First-principles data

SCAN predicts that In substituting for Cd in CdS (I4/mmm) (under +3% of biaxial strain in the (001) plane, 1 in 16) (remark: doubtful: it includes the strain energy of another functional's geometry) has a substitution energy of -0.01 eV.